Simulation summary

Within hybrid DFT (HSE06), Hf1 Mo2 O10 Ti1 (P-1, #2) (+0.8% uniaxial strain along [001]) is found to have a calculated band gap of 3.81 eV.

O12 Sb6 W1 (R-3, #148) was studied in PET-OMat-S (machine-learned potential), where its shear modulus (Hill average) equals 10.36 GPa, its Young's modulus (Hill average) equals 24.64 GPa, its elastic constant C11 equals 19.34 GPa, its elastic constant C12 equals 5.22 GPa, its elastic constant C13 equals 3.88 GPa and its elastic constant C33 equals 71.03 GPa.

Cd1 Pb2 Sn1 Te4 (R3m, #160) was studied in PET-MAD-S 1.6 (machine-learned potential), where its elastic constant C44 equals 22.42 GPa, its Poisson's ratio (Hill average) equals 0.323, its longitudinal speed of sound in a polycrystal equals 2.909 km/s, its transverse speed of sound in a polycrystal equals 1.488 km/s and its elastic Debye temperature equals 155.3 K.

Within hybrid DFT (HSE06), Hg1 Li1 Te2 Tl1 (I-4m2, #119) is found to have a volume of 30.4 Å³/atom.

Within B1WC, In2Al3As4P (I-4m2) is found to have a calculated band gap of 1.78 eV.

As1 Co2 Pd1 Te1 (P21/m, #11) was studied in AM05, where its calculated band gap equals 0.00 eV.

Al6 Cu5 (Immm, #71) was studied in DFT (PBEsol), where its formation energy equals -0.17 eV/atom.

σ-Ta2Al (+2.4% biaxial strain in the (001) plane, other dimensions held) was studied in DFT (r2SCAN), where its mean distance to the nearest neighbour equals 2.699 Å, its shortest distance from Ta to its first shell of neighbours equals 2.577 Å and its longest distance from Ta to its first shell of neighbours equals 3.372 Å.

Within GW (G0W0 from PBEsol), Mg1 Sb4 Sr4 Zn1 (Cm, #8) (-0.75% biaxial strain in the (001) plane) is found to have a calculated smallest direct gap of 1.289 eV.

Al2 Fe3 Ti1 (P4/mmm, #123) (-1.2% biaxial strain in the (001) plane) was studied in DFT (PBEsol), where its lattice constant a equals 2.847 Å, its lattice constant c equals 8.641 Å, its density equals 6.388 g/cm³, its mean distance to the nearest neighbour equals 2.470 Å, its shortest distance from Ti to its first shell of neighbours equals 2.479 Å and its longest distance from Ti to its first shell of neighbours equals 2.479 Å.

Within DFT (r2SCAN), lanthanum yttrium oxide (P-6m2, #187) (-1.6% biaxial strain in the (0001) plane) is found to have a mean electron effective mass of 0.55 m_e.

Within DFT (r2SCAN), TaZr2TiN2 (Amm2) is found to have a density of states within about 0.2 eV of the Fermi level of 0.418 states/eV per atom.